formula	symmetry	method	remark	CBM effective mass [mₑ]
Cd4Se3O	No. 215	AK13	-	0.17
Cs2SrCdCl6	Fm-3m	LDA	-	0.37
CdSiF6	No. 225	PBEsol	-	0.55
MgCd3ZnTe5	R3m	r²SCAN	-	0.12
Ca3HgF8	No. 221	PBEsol	-	0.64
ordered AlP0.6Sb0.4	No. 160	r²SCAN	-	0.36
LiVOsPb	No. 216	r²SCAN	doubtful	0.82
Ba6SSe3Te2	No. 12	r²SCAN	doubtful	0.41
Na2HfO3	No. 15	r²SCAN	-	0.51
HfSi2C3	No. 156	HSE06	doubtful	0.97
Pt2Si2SO5	No. 8	HSE06	-	0.94
Na2InAlSe2S2	No. 5	r²SCAN	-	0.30